Crystal  System  Functional  Remark  Result
pair of neutral In and Pt atoms in vacuum  lowest electronic state found, relative to the separated-atom limit  scalar-relativistic ωB97M-V  not checked against measurements  interaction energy (0.9 Å apart) 479.8 eV; interaction energy (1 Å apart) 304.1 eV
pair of neutral O and Si atoms in vacuum  lowest electronic state found, relative to the separated-atom limit  scalar-relativistic ωB97M-V  not checked against measurements  interaction energy (0.1 Å apart) 8487.4 eV; interaction energy (0.125 Å apart) 5961.2 eV; interaction energy (0.15 Å apart) 4409.8 eV; interaction energy (0.2 Å apart) 2665.3 eV; interaction energy (0.25 Å apart) 1721.7 eV; interaction energy (0.3 Å apart) 1148.5 eV
an isolated pair of neutral Br and Au atoms  lowest electronic state found, relative to the separate atoms  scalar-relativistic r2SCAN  not checked against measurements  interaction energy (1.4 Å apart) 33.72 eV; interaction energy (1.5 Å apart) 20.20 eV; interaction energy (1.6 Å apart) 11.42 eV; interaction energy (1.8 Å apart) 2.075 eV; interaction energy (2 Å apart) -1.586 eV; interaction energy (2.2 Å apart) -2.748 eV
pair of neutral Ne and Te atoms in vacuum  lowest electronic state found, relative to the separated-atom limit  scalar-relativistic LDA  not checked against measurements  interaction energy (0.5 Å apart) 1006.0 eV; interaction energy (0.6 Å apart) 574.8 eV; interaction energy (0.7 Å apart) 352.6 eV; interaction energy (0.8 Å apart) 223.9 eV; interaction energy (0.9 Å apart) 140.1 eV; interaction energy (1 Å apart) 86.58 eV
pair of neutral Mg and Hf atoms in vacuum  lowest electronic state found, relative to the separated-atom limit  scalar-relativistic CCSD(T)  not checked against measurements; lacks spin-orbit coupling, which matters here  interaction energy (0.9 Å apart) 158.7 eV; interaction energy (1 Å apart) 107.0 eV; interaction energy (1.1 Å apart) 71.80 eV; interaction energy (1.2 Å apart) 48.59 eV; interaction energy (1.3 Å apart) 33.43 eV; interaction energy (1.4 Å apart) 23.14 eV
pair of neutral Cl and Xe atoms in vacuum  lowest electronic state found, relative to the separated-atom limit  scalar-relativistic PBE0  not checked against measurements  interaction energy (2 Å apart) 3.958 eV; interaction energy (2.2 Å apart) 1.606 eV; interaction energy (2.4 Å apart) 0.510 eV; interaction energy (2.6 Å apart) 0.049 eV; interaction energy (2.8 Å apart) -0.108 eV
pair of neutral He and Sn atoms in vacuum  lowest electronic state found, relative to the separated-atom limit  scalar-relativistic LDA  not checked against measurements  interaction energy (2.4 Å apart) -0.059 eV; interaction energy (2.6 Å apart) -0.070 eV
an isolated pair of neutral Be and As atoms  lowest electronic state found, relative to the separate atoms  scalar-relativistic r2SCAN  not checked against measurements  interaction energy (1.4 Å apart) 4.740 eV; interaction energy (1.5 Å apart) 2.242 eV; interaction energy (1.6 Å apart) 0.606 eV; interaction energy (1.8 Å apart) -0.982 eV; interaction energy (2 Å apart) -1.439 eV
pair of neutral Mg and Lu atoms in vacuum  lowest electronic state found, relative to the separated-atom limit  scalar-relativistic ωB97M-V  not checked against measurements  interaction energy (0.6 Å apart) 673.8 eV; interaction energy (0.7 Å apart) 390.1 eV; interaction energy (0.8 Å apart) 240.9 eV; interaction energy (0.9 Å apart) 157.4 eV; interaction energy (1 Å apart) 105.9 eV; interaction energy (1.1 Å apart) 72.29 eV
pair of neutral Li and Si atoms in vacuum  lowest electronic state found, relative to the separated-atom limit  scalar-relativistic PBE0  not checked against measurements  interaction energy (0.6 Å apart) 90.70 eV; interaction energy (0.7 Å apart) 54.94 eV; interaction energy (0.8 Å apart) 34.88 eV; interaction energy (0.9 Å apart) 23.25 eV; interaction energy (1 Å apart) 16.15 eV; interaction energy (1.1 Å apart) 11.55 eV
pair of neutral Mn and Ag atoms in vacuum  lowest electronic state found, relative to the separated-atom limit  scalar-relativistic LDA  not checked against measurements  interaction energy (2 Å apart) -0.463 eV; interaction energy (2.2 Å apart) -1.414 eV; interaction energy (2.4 Å apart) -1.670 eV
pair of neutral Cl and Ti atoms in vacuum  lowest electronic state found, relative to the separated-atom limit  scalar-relativistic CCSD(T)  not checked against measurements  interaction energy (1.1 Å apart) 49.64 eV; interaction energy (1.2 Å apart) 32.27 eV; interaction energy (1.3 Å apart) 20.21 eV; interaction energy (1.4 Å apart) 11.95 eV; interaction energy (1.5 Å apart) 6.254 eV; interaction energy (1.8 Å apart) -1.924 eV
pair of neutral Cl and Cs atoms in vacuum  lowest electronic state found, relative to the separated-atom limit  scalar-relativistic LDA  not checked against measurements  interaction energy (1.2 Å apart) 82.61 eV; interaction energy (1.3 Å apart) 55.83 eV; interaction energy (1.4 Å apart) 37.49 eV; interaction energy (1.5 Å apart) 25.25 eV; interaction energy (1.6 Å apart) 16.85 eV; interaction energy (1.8 Å apart) 6.329 eV
an isolated pair of neutral Ar and Zn atoms  lowest electronic state found, relative to the separate atoms  scalar-relativistic CCSD(T)  not checked against measurements  interaction energy (1.1 Å apart) 54.67 eV; interaction energy (1.2 Å apart) 36.92 eV; interaction energy (1.3 Å apart) 25.01 eV; interaction energy (1.4 Å apart) 17.08 eV; interaction energy (1.5 Å apart) 11.80 eV; interaction energy (1.6 Å apart) 8.292 eV
pair of neutral Sc and Pb atoms in vacuum  lowest electronic state found, relative to the separated-atom limit  scalar-relativistic ωB97M-V  not checked against measurements; lacks spin-orbit coupling, which matters here  interaction energy (1 Å apart) 192.5 eV; interaction energy (1.1 Å apart) 129.5 eV; interaction energy (1.2 Å apart) 88.29 eV; interaction energy (1.3 Å apart) 60.39 eV; interaction energy (1.4 Å apart) 41.38 eV; interaction energy (1.5 Å apart) 28.21 eV
pair of neutral Al and Pt atoms in vacuum  lowest electronic state found, relative to the separated-atom limit  scalar-relativistic CCSD(T)  not checked against measurements; lacks spin-orbit coupling, which matters here  interaction energy (0.9 Å apart) 186.2 eV; interaction energy (1 Å apart) 117.8 eV; interaction energy (1.1 Å apart) 73.08 eV; interaction energy (1.2 Å apart) 44.98 eV; interaction energy (1.3 Å apart) 27.10 eV; interaction energy (1.4 Å apart) 15.59 eV